{"formula": "Mn4Fe2Ga3", "sg": "P-3m1, trigonal", "xc": "DFT-r2SCAN", "compression modulus [GPa]": 97}
{"formula": "Fe6Si2B", "sg": "P-62m, hexagonal", "xc": "DFT-PBEsol", "compression modulus [GPa]": 218}
{"formula": "Ag2Cr2O7", "sg": "P-1, triclinic", "xc": "DFT-r2SCAN", "compression modulus [GPa]": 44}
{"formula": "Ag2CdZn", "sg": "P4/mmm, tetragonal", "xc": "DFT-r2SCAN", "compression modulus [GPa]": 96}
{"formula": "NaPrMo2O8", "sg": "I-4", "xc": "DFT-r2SCAN", "compression modulus [GPa]": 76}
{"formula": "Li2CuAl2", "sg": "R-3m, rhombohedral", "xc": "DFT-r2SCAN", "compression modulus [GPa]": 70}
{"formula": "Fe3CoGa", "sg": "Cm, monoclinic", "xc": "r²SCAN+rVV10", "compression modulus [GPa]": 170}
{"formula": "PrCoSb2", "sg": "P4/nmm, tetragonal", "xc": "DFT-r2SCAN", "compression modulus [GPa]": 73}
{"formula": "CuMnVO4", "sg": "Cmcm, orthorhombic", "xc": "r²SCAN+U", "compression modulus [GPa]": 122}
{"formula": "Zn2SnGeN4", "sg": "Pmn2_1, orthorhombic", "xc": "DFT-r2SCAN", "compression modulus [GPa]": 169}
{"formula": "LaHgGa", "sg": "P-6m2, hexagonal", "xc": "DFT-r2SCAN", "compression modulus [GPa]": 66}
{"formula": "Bi2Te2O7", "sg": "C2/m, monoclinic", "xc": "DFT-r2SCAN", "compression modulus [GPa]": 34}